DFT results

Crystal  Symmetry  Case  Functional  Remark  Result  measured
MnS₈Ta₄  P6₃/mmc  neutral Mn on the Ta site (Mn_{Ta}) (site 2 of 2), 26-atom supercell  DFT-PBE  -  density of states within about 0.4 eV of the Fermi level 0.272 states/eV per atom; spin polarisation near the Fermi level 33.54 %; net spin moment of the cell 8.956 μB; largest spin moment on one atom 3.829 μB  -
CN₂Zr₃  P3̄m1  neutral N on the C site (N_{C}), 24-atom supercell  AM05  -  density of states within about 0.4 eV of the Fermi level 0.298 states/eV per atom  -
As₄Au₃PtSr₄  P6₃/mmc  -  DFT-PBE  doubtful  density of states within about 0.4 eV of the Fermi level 0.179 states/eV per atom; energy of mixing from SrPtAs and SrAuAs in the P63/mmc structure -8.787 meV/atom  -
RhTe2  Pa-3  -  DFT-r2SCAN  -  density of states within about 0.4 eV of the Fermi level 0.617 states/eV per atom  -
ZrAlB4  Pmmm  C substituting for B (site 1 of 2), 1 in 16  DFT-PBE  -  density of states within about 0.4 eV of the Fermi level 0.193 states/eV per atom  -
SSe₂TeTi₂  P3m1  -  LDA (VWN)  -  density of states within about 0.4 eV of the Fermi level 0.647 states/eV per atom  -
Ge₂PbSi  P3m1  neutral Pb on the Ge site (Pb_{Ge}) (next to 3 Ge and 1 Si), 36-atom supercell  DFT-PBE  -  density of states within about 0.4 eV of the Fermi level 0.145 states/eV per atom  -
LiSnSr  P6₃/mmc  -  DFT-PBEsol  -  density of states within about 0.4 eV of the Fermi level 0.228 states/eV per atom  -
face-centered cubic silver  -  -  LAK  -  density of states within about 0.4 eV of the Fermi level 0.287 states/eV per atom; Drude plasma energy (mean over directions) 8.963 eV; resistivity times mean free path, ρλ (mean over directions) 9.071 10⁻¹⁶ Ω m²  plasma energy 9.2 eV (Drude plasma energy)
Ta5NbC6  C2/m  -  DFT-PBE  -  density of states within about 0.4 eV of the Fermi level 0.328 states/eV per atom  -
manganese (Mn)  Fm3̄m  -  DFT (LDA)  -  density of states within about 0.4 eV of the Fermi level 1.393 states/eV per atom; shear modulus (Hill average) 146.4 GPa; Young's modulus (Hill average) 385.0 GPa; elastic constant C11 474.9 GPa; elastic constant C12 283.0 GPa; elastic constant C44 194.3 GPa  Mn (complex cubic, I-43m): shear modulus 82.6 GPa (polycrystal); Mn (α, I-43m): Young's modulus 198 GPa
AlGa₃  Pm3̄m  -  rVV10  -  density of states within about 0.4 eV of the Fermi level 0.396 states/eV per atom  -
Zr2Ti3N5  C2/m  neutral N vacancy (next to 2 Ti and 4 Zr), 30-atom cell  r2SCAN+rVV10  -  density of states within about 0.4 eV of the Fermi level 0.417 states/eV per atom  -
PdPt₄Sr  P6̄m2  -  r2SCAN+rVV10  -  density of states within about 0.4 eV of the Fermi level 0.623 states/eV per atom  -
WC-type niobium nitride  -  -0.5% biaxial strain in the (0001) plane  DFT-r2SCAN  -  density of states within about 0.4 eV of the Fermi level 0.101 states/eV per atom  -
Ga₄Nb₃Ta₃  Amm2  -  LDA (VWN)  -  density of states within about 0.4 eV of the Fermi level 0.406 states/eV per atom  -
MoNbW  P3m1  Ag substituting for Mo (Ag_{Mo}), 25% Ag substitution  DFT-PBE  -  density of states within about 0.4 eV of the Fermi level 0.733 states/eV per atom  -
CGa₄  R3̄m  -  DFT-r2SCAN  -  density of states within about 0.4 eV of the Fermi level 0.250 states/eV per atom  -
Fe3CoNi8  Pmmm  Al substituting for Ni (site 2 of 5), 12.5% Al  LAK  -  density of states within about 0.4 eV of the Fermi level 0.523 states/eV per atom; spin polarisation near the Fermi level -52.32 %; largest spin moment on one atom 3.192 μB  -
CoNiB  Ima2  -  optB88-vdW  -  density of states within about 0.4 eV of the Fermi level 1.151 states/eV per atom; spin polarisation near the Fermi level -13.28 %; largest spin moment on one atom 0.238 μB  -
A15 niobium-germanium  Pm3̄n  -  DFT-PBE  doubtful  density of states within about 0.4 eV of the Fermi level 1.054 states/eV per atom  -
ThCr2Si2-type As₂LaPd₂  -  -  optB88-vdW  -  density of states within about 0.4 eV of the Fermi level 0.353 states/eV per atom  -
Li₂Zn  Cm  neutral Li vacancy (V_{Li}) (site 2 of 2), 27-atom supercell  DFT-PBE  -  density of states within about 0.4 eV of the Fermi level 0.390 states/eV per atom  -
Cu3Au-type Pt₃Sc  -  Li substituting for Pt (Li_{Pt}), 4.17% Li substitution  DFT-r2SCAN  doubtful  density of states within about 0.4 eV of the Fermi level 0.527 states/eV per atom  -